α-cristobalite SiO2(101) surface with 4.9 single silanol groups per nm², band of the rock of CH3 bonded to Si (mixed with the antisymmetric Si-C stretch of CH3 bonded to Si; the 3rd highest in wavenumber of 3 such; 2 modes per cell) at the reacting site before the step O-SiMe3* + MoO2Cl2 → O-MoO2Cl* + SiMe3Cl (earlier: SiMe3(NMe2) binds at O-H and loses NMe2 as HNMe2), lateral cell size 1.6 nm² | DFT-PBEsol (remark: not checked against measurements; less sure, as it couples to atoms that were held; rough, from few k-points) | infrared intensity (per cell, summed over both in-plane directions) 33 km/mol